DFT results

We ran r2SCAN+rVV10 on cubic ZrIr$_3$ (111)/orthorhombic PtF$_4$ (100) and found that its shortest distance across is 2.05 Å and its interface dipole is -4.92 eV.

When hexagonal CdS (11$\bar{2}$0)/cubic CdTe (110) is calculated with r2SCAN+rVV10, the work of separation is 0.216 J/m², the shortest distance across is 2.61 Å and the interface dipole is 0.117 eV.

When MgBe2Te3 [Cmc21] is calculated with r2SCAN meta-GGA, the net moment is 0.00 μB/atom.

When the tetragonal Ga$_2$AsP (100) [zincblende (110)]/rhombohedral RbYS$_2$ (11$\bar{2}$0) heterointerface is calculated with r2SCAN+rVV10 with HSE06 band edges, the valence offset (film less substrate) is 1.59 eV and the conduction offset (film less substrate) is 0.126 eV.

We ran derived from HSE06 and from an estimate of the branch point (r2SCAN+rVV10) on Sr$_4$Bi$_2$O [I4mm, No. 107] and found that its shifted height of the branch point above the valence-band top is 0.661 eV.

We ran r2SCAN+rVV10 with HSE06 band edges on the trigonal La$_2$O$_3$ (01$\bar{1}$1)/orthorhombic MgSiN$_2$ (010) heterointerface and found that its valence offset (film less substrate) is -0.680 eV and its conduction offset (film less substrate) is -0.994 eV.

When F-43m GaP(100) on I4/mmm K2HgO2(001) is calculated with r2SCAN+rVV10, the work of separation is 0.749 J/m², the shortest distance across is 1.98 Å and the interface dipole is 4.00 eV.

We ran r2SCAN+rVV10 on face-centered cubic Ag (100)/MoSi2-type OsAl$_2$ (001) (remark: this method failed a lab check: work of separation) and found that its work of separation is 2.29 J/m².

We ran r2SCAN+rVV10 with HSE06 band edges on the C-type Gd$_2$O$_3$ (110)/tetragonal ZnSiAs$_2$ (110) heterointerface (remark: 4f levels left out) and found that its valence offset (film less substrate) is -3.31 eV and its conduction offset (film less substrate) is 0.386 eV.

When hexagonal LaBr$_3$ (10$\bar{1}$0)/hexagonal GaS (0001) is calculated with r2SCAN+rVV10, the work of separation is 0.145 J/m², the shortest distance across is 3.46 Å and the interface dipole is 0.0938 eV.

When Ibam SiSe2(010) on P-3m1 HfS2(0001) is calculated with r2SCAN+rVV10, the work of separation is 0.179 J/m², the shortest distance across is 3.57 Å and the interface dipole is -0.119 eV.

When the MgI$_2$/MoSTe vdW heterojunction is calculated with HSE06 with r2SCAN's spin-orbit shift, the computed lower sheet's gap is 1.49 eV and the computed upper sheet's gap is 4.25 eV.